First-principles data

## Al3Ag4 (space group #71), (100) facet, 4.6-Å-thick slab
LDA results
remark: doubtful
density of states within about 0.2 eV of the Fermi level: 0.467 states/eV per atom

## Ag2CuAl2 (space group Imm2), (010) surface, 5.6 Å film
PBEsol results
density of states within about 0.2 eV of the Fermi level: 0.461 states/eV per atom

## NiGe (space group P4/nmm), (001) surface, 4.8 Å film
HSE06 results
remark: doubtful
density of states within about 0.2 eV of the Fermi level: 0.199 states/eV per atom

## ordered Mg0.8Zn0.2Y (space group #123), (101) facet, 10.8-Å-thick slab
vdW-DF3-opt1 results
density of states within about 0.2 eV of the Fermi level: 1.255 states/eV per atom

## SmCd2, (10-10) film, about 9 Å thick, with In for the outermost Cd
PBEsol results
density of states within about 0.2 eV of the Fermi level: 3.358 states/eV per atom
spin polarisation near the Fermi level: 69.86 %
largest spin moment on one atom: 5.566 μB

## Cu4PdY5 (space group #123), (110) facet, 9.7-Å-thick slab
r²SCAN results
density of states within about 0.2 eV of the Fermi level: 0.800 states/eV per atom

## PtFe3 (space group #166), (0001) facet, 4.3-Å-thick slab
PBEsol results
density of states within about 0.2 eV of the Fermi level: 0.833 states/eV per atom
spin polarisation near the Fermi level: -49.37 %
largest spin moment on one atom: 2.958 μB

## HfGe2 (space group #63), (100) facet, 9.5-Å-thick slab
r²SCAN+SOC results
density of states within about 0.2 eV of the Fermi level: 0.486 states/eV per atom

## Nb2ZrC2, (100)-oriented film, ~10 Å thick, indexed on the ordered crystal's axes
r²SCAN results
density of states within about 0.2 eV of the Fermi level: 0.391 states/eV per atom

## Al2Rh (space group #189), (10-10) facet, 6.1-Å-thick slab
optB88-vdW results
density of states within about 0.2 eV of the Fermi level: 0.476 states/eV per atom

## Mg6MnGa2 (space group P-62m)
MS1 results
remark: not the ground state
density of states within about 0.2 eV of the Fermi level: 0.539 states/eV per atom
spin polarisation near the Fermi level: -28.81 %
largest spin moment on one atom: 3.901 μB

## AuTi4AsN2 (space group #187)
HSE06 results
density of states within about 0.2 eV of the Fermi level: 0.326 states/eV per atom

## Sc3Se (space group Cmcm), (001) surface, 12.7 Å film
vdW-DF3-opt2 results
density of states within about 0.2 eV of the Fermi level: 1.251 states/eV per atom

## GaPdY2 (space group #225), (110) facet, 9.9-Å-thick slab
r²SCAN results
density of states within about 0.2 eV of the Fermi level: 0.476 states/eV per atom

## Ga2InRhSc4 (space group #166), (11-20) facet, 11.8-Å-thick slab
r²SCAN results
density of states within about 0.2 eV of the Fermi level: 0.544 states/eV per atom

## Rh3W (space group #139), (100) facet, 5.7-Å-thick slab
r²SCAN results
density of states within about 0.2 eV of the Fermi level: 1.133 states/eV per atom

## Au4BaAs2, (100)-oriented film, ~12 Å thick, indexed on the ordered crystal's axes, outermost Au replaced by Hg
r²SCAN results
remark: doubtful
density of states within about 0.2 eV of the Fermi level: 0.443 states/eV per atom

## PdLaSb2 (space group #129)
r²SCAN results
density of states within about 0.2 eV of the Fermi level: 0.619 states/eV per atom

## Bi2HgSn2 (space group #2)
r²SCAN results
density of states within about 0.2 eV of the Fermi level: 0.445 states/eV per atom

## Zn2AuCa, (010)-oriented film, ~10 Å thick, indexed on the ordered crystal's axes, outermost Ca replaced by Sr
WC results
density of states within about 0.2 eV of the Fermi level: 0.579 states/eV per atom

## HfZrN2 (space group P-6m2), (11-20) surface, 6.3 Å film
PBEsol results
density of states within about 0.2 eV of the Fermi level: 0.594 states/eV per atom

## Co2FeB, (010)-oriented film, slab thickness of about 10 Å
HSEsol results
density of states within about 0.2 eV of the Fermi level: 0.190 states/eV per atom
spin polarisation near the Fermi level: 17.73 %
largest spin moment on one atom: 3.096 μB

## RuK2Cl4Br2 (space group #139), (101) facet, 11.4-Å-thick slab
TM results
density of states within about 0.2 eV of the Fermi level: 0.377 states/eV per atom
spin polarisation near the Fermi level: -99.92 %
largest spin moment on one atom: 1.467 μB

## Al4PtCa (space group #63), (110) facet, 4.0-Å-thick slab
PBEsol results
remark: doubtful
density of states within about 0.2 eV of the Fermi level: 0.587 states/eV per atom

## Ir8W (space group #139), (001) facet, 3.8-Å-thick slab
r²SCAN results
remark: doubtful
density of states within about 0.2 eV of the Fermi level: 1.623 states/eV per atom

## CuNb2 (space group #129), (100) facet, 8.1-Å-thick slab
N12 results
density of states within about 0.2 eV of the Fermi level: 0.824 states/eV per atom

## ZnAgSrSi2 (space group #119)
OFR2 results
density of states within about 0.2 eV of the Fermi level: 0.234 states/eV per atom

## Rh2FeGe, (100)-oriented film, ~8 Å thick, indexed on the ordered crystal's axes, outermost Fe replaced by Ru
HSE12 results
density of states within about 0.2 eV of the Fermi level: 0.367 states/eV per atom
spin polarisation near the Fermi level: -1.20 %
largest spin moment on one atom: 3.661 μB

## ZnMgSr (space group #129), (101) facet, 7.9-Å-thick slab
r²SCAN+rVV10+SOC results
density of states within about 0.2 eV of the Fermi level: 0.748 states/eV per atom

## Sc3PdGa2 (space group P4/mmm), (101) surface, 9.4 Å film
r²SCAN results
density of states within about 0.2 eV of the Fermi level: 0.679 states/eV per atom

## Zn4Cu4Ca (space group #87), (101) facet, 15.1-Å-thick slab
r²SCAN+D3(BJ) results
density of states within about 0.2 eV of the Fermi level: 0.390 states/eV per atom

## RuNiGeSi (space group P21)
PBEsol results
density of states within about 0.2 eV of the Fermi level: 0.217 states/eV per atom